First-principles data

ordered Mg0.5Hg0.5S in P3m1, +2.25% uniaxial strain parallel to [1-100] | HSE06 hybrid DFT | calculated smallest direct gap: 1.445 eV | energy relative to the unstrained cell: 2.056 meV/atom | uniaxial stress, positive in tension: 1.229 GPa
ordered MgSe0.75Te0.25 in Cm, +0.5% uniaxial strain parallel to [010] | r2SCANh+SOC | calculated smallest direct gap: 3.050 eV
Ru4Al3Ge in Im-3m | PET-OMAD-S (machine-learned potential) | bulk modulus: 211 GPa
cubic BaMoO3, -1% uniaxial strain parallel to [001] | HSE06 hybrid DFT (remark: without LO-TO splitting) | top optical phonon: 570 cm⁻¹
Cd2SnO4 in Pbam | HSE06 hybrid DFT | calculated band gap: 2.1 eV
CuIn3P2Se2 in P-4m2 | LAK (remark: doubtful: it includes the strain energy of another functional's geometry) | energy of formation: -0.5 eV per atom
β-cristobalite SiO2 in I-42d | HSE06 hybrid DFT | lowest optical phonon at the zone centre (negative if imaginary): 124.5 cm⁻¹
Ba2Mg2As2O in I4/mmm | HSE06 hybrid DFT | elastic Debye temperature: 295.4 K
AgGa4AlS8 in P-42m, cell parameters taken from AgGa4AlSe8 | HSE06 hybrid DFT | calculated band gap: 2.0 eV
MoSi2-type Au2Al, (110) in-plane biaxial strain of +3% | HSE06 hybrid DFT | lowest optical phonon at the zone centre (negative if imaginary): 57.54 cm⁻¹
Y2Cu2GeSn in P3m1 | GGA-PBEsol | density of states within about 0.2 eV of the Fermi level: 0.171 states/eV per atom | shear modulus (Hill average): 59.85 GPa | Young's modulus (Hill average): 147.9 GPa | elastic constant C11: 181.0 GPa | elastic constant C12: 69.33 GPa | elastic constant C13: 56.68 GPa
ZrPd2Au in I4/mmm | r2SCAN meta-GGA | lattice constant a: 4.062 Å | lattice constant c: 8.102 Å | density: 12.45 g/cm³ | mean distance to the nearest neighbour: 2.868 Å | shortest distance from Pd to its first shell of neighbours: 2.868 Å | longest distance from Pd to its first shell of neighbours: 2.872 Å
Hf3RuN4 in Cmmm | MACE-MPA-0 (machine-learned potential) | lowest optical phonon at the zone centre (negative if imaginary): -124.4 cm⁻¹
GaAl2BN4 in I-4 | MS1 | calculated band gap: 3.6 eV
Cs2K2OAt2 in I4/mmm | r2SCAN+D3(BJ) | volume: 41 Å³ per atom
Mg4ZnCdS6 in C2/m | r2SCAN meta-GGA | calculated smallest direct gap: 2.202 eV